Calculated properties

We ran DFT-r2SCAN on RaMg2SeS2 (Immm) and found that its maximum zone-centre vibrational frequency of the computational cell is 317.5 cm-1 and its formation energy referenced to the Immm phases of RaMg$_{2}$S$_{3}$ and RaMg$_{2}$Se$_{3}$ is -4.199 meV per atom.
When Ti$_{2}$CO (I4$_{1}$/amd) is calculated with PBEsol+DMFT, the computed VBM–CBM gap is 0.00 eV.
When In$_{4}$NP$_{2}$As (Amm2) is calculated with GFN1-xTB (tight binding) (remark: without LO-TO splitting), the ω$_{max}$(Γ) is 371 cm-1.
We ran vdW-DF on IrNiSi2 (Pmn21) and found that its electronic density of states near the Fermi level (within about 0.2 eV) is 0.177 states/eV per atom.
We ran AM05 on RhPt$_{2}$Zn$_{4}$ (I4/mmm) (remark: doubtful) and found that its electronic density of states near the Fermi level (within about 0.2 eV) is 0.316 states/eV per atom.
We ran HSE06+D3(BJ) on Ti$_{2}$MoS$_{4}$Se$_{2}$ (P-6m2) (in the W$_{2}$MoS$_{4}$Se$_{2}$ lattice) (remark: without LO-TO splitting) and found that its ω$_{max}$(Γ) is 482 cm-1.
When SrZnP (C2/m) is calculated with DFT-PBEsol (remark: doubtful), the average electronic part of the relative permittivity is 11.79 and the n$_{avg}$ (long-wavelength limit, mean over directions) is 3.434.
When MgZnSe$_{2}$ (R3m) (+3% (0001) biaxial strain) is calculated with DFT-PBEsol, the elastic strain energy is 12.81 meV per atom and the average in-plane normal stress (+ tensile, − compressive) is 2.789 GPa.
We ran DFT-r2SCAN on Ag$_{4}$Sn$_{2}$S$_{2}$TeSe$_{3}$ (P1) and found that its maximum zone-centre vibrational frequency of the computational cell is 291.3 cm-1 and its formation energy referenced to the Cmc21 phases of Ag$_{2}$SnSSe$_{2}$ and Ag$_{2}$SnSTe$_{2}$ is 2.238 meV per atom.
We ran PET-OMat-S (machine-learned potential) on Mg$_{2}$Cd$_{3}$Te$_{5}$ (I-4m2) and found that its enthalpy of formation is -0.63 eV/atom.
When 3R-niobium diselenide is calculated with DFT (LDA), the electronic density of states near the Fermi level (within about 0.2 eV) is 0.941 states/eV per atom and the ⟨v$_{F}$⟩ is 2.441 10⁵ m/s.
When Ba2SeH2 (I4/mmm) (+1% biaxial strain in the (100) plane) is calculated with DFT-PBEsol, the computed VBM–CBM gap is 1.95 eV.